First-principles data

La4Si3 in I-43d / HSE / G_Hill: 33.37 GPa / E_Hill: 82.68 GPa / c11: 108.3 GPa / c12: 24.96 GPa / c44: 28.74 GPa / VRH Poisson's ratio: 0.239
Bi2 Ca1 F8 in I4/mmm, #139 / GGA-PBEsol / G_Hill: 25.26 GPa / E_Hill: 67.05 GPa / c11: 106.2 GPa / c12: 67.82 GPa / c13: 35.01 GPa
Al1 Au2 Ti2 Tl1 in P-4m2, #115 / HSE / G_Hill: 49.72 GPa / E_Hill: 131.6 GPa / mixing enthalpy with respect to F-43m TiAuAl and F-43m TiAuTl: -2.949 meV per atom / VRH Poisson's ratio: 0.324 / longitudinal acoustic velocity (polycrystalline average): 4.347 km/s / aggregate shear-wave velocity VS: 2.220 km/s
Ni1 Ta1 V2 in Ama2, #40 / PET-OMat-S (machine-learned potential) / G_Hill: 86.27 GPa / E_Hill: 223.9 GPa / highest Gamma-point phonon wavenumber of the calculated cell: 339.5 cm-1 / mixing enthalpy with respect to Pm-3n Ta3Ni and Pm-3n V3Ni: 29.21 meV per atom / VRH Poisson's ratio: 0.298 / longitudinal acoustic velocity (polycrystalline average): 5.432 km/s
Ag3 As2 Cs1 Rb2 in R-3m, #166 / PET-OMat-S (machine-learned potential) / G_Hill: 6.80 GPa / E_Hill: 18.05 GPa / c11: 25.02 GPa / c12: 9.14 GPa / c13: 14.73 GPa / c33: 34.78 GPa
S4 Se2 Sn1 W2 in Cm, #8 / PET-MAD-S 1.6+D3(BJ) (machine-learned potential) / G_Hill: 30.52 GPa / E_Hill: 75.43 GPa / VRH Poisson's ratio: 0.235
Ba1 O9 Si3 Sr2 in R3m, #160 / rigid-ion Morse (force field) / G_Hill: 64.84 GPa / E_Hill: 169.2 GPa / highest Gamma-point phonon wavenumber of the calculated cell: 942.2 cm-1 / mixing enthalpy with respect to R-3m BaSiO3 and R-3m SrSiO3: 8.095 meV per atom / VRH Poisson's ratio: 0.305 / longitudinal acoustic velocity (polycrystalline average): 6.721 km/s
As1 At3 P2 Sr6 in C2/m, #12 / BEEF-vdW / G_Hill: 16.67 GPa / E_Hill: 41.36 GPa / highest Gamma-point phonon wavenumber of the calculated cell: 230.4 cm-1 / VRH Poisson's ratio: 0.241 / longitudinal acoustic velocity (polycrystalline average): 3.207 km/s / aggregate shear-wave velocity VS: 1.874 km/s
Nb2 Ru3 Ti1 in P-3m1, #164 / PET-OMAD-S (machine-learned potential) / G_Hill: 52.98 GPa / E_Hill: 147.6 GPa / c11: 310.8 GPa / c12: 194.6 GPa / c13: 183.5 GPa / c33: 324.9 GPa
Ca2BiAsO6 in Cmc21 / r²SCAN / G_Hill: 32.87 GPa / E_Hill: 85.68 GPa / VRH Poisson's ratio: 0.303 / longitudinal acoustic velocity (polycrystalline average): 4.744 km/s / aggregate shear-wave velocity VS: 2.521 km/s / elastic-constant Debye temperature TD: 341.8 K
Hg2 In3 Li3 Se8 in P-4, #81 / GGA-PBEsol / G_Hill: 13.17 GPa / E_Hill: 35.29 GPa / c11: 45.63 GPa / c12: 30.46 GPa / c13: 32.57 GPa / c33: 49.32 GPa
Al2 Ca1 Pd1 Si1 in Fmm2, #42 / PET-MAD-S 1.6 (machine-learned potential) / G_Hill: 46.18 GPa / E_Hill: 117.5 GPa / VRH Poisson's ratio: 0.272 / longitudinal acoustic velocity (polycrystalline average): 6.002 km/s / aggregate shear-wave velocity VS: 3.360 km/s / elastic-constant Debye temperature TD: 420.6 K
Ge1 Sc5 Te4 in I4/m, #87 / PET-MAD-S 1.6 (machine-learned potential) / G_Hill: 34.61 GPa / E_Hill: 87.76 GPa / c11: 119.9 GPa / c12: 37.63 GPa / c13: 24.60 GPa / c33: 154.9 GPa
VRu2Si in P42/mmc / MACE-MPA-0 (machine-learned potential) / G_Hill: 113.5 GPa / E_Hill: 299.3 GPa / c11: 392.7 GPa / c12: 217.3 GPa / c13: 209.6 GPa / c33: 421.5 GPa
As1 Cs1 K2 O4 in I-42m, #121 / GGA-PBEsol / G_Hill: 10.02 GPa / E_Hill: 27.39 GPa / c11: 70.58 GPa / c12: 17.62 GPa / c13: 26.80 GPa
La2 Ni1 Y1 in P4mm, #99 / PET-OMat-S (machine-learned potential) / G_Hill: 16.76 GPa / E_Hill: 43.66 GPa / c11: 80.28 GPa / c12: 20.57 GPa / c13: 24.62 GPa / c33: 43.56 GPa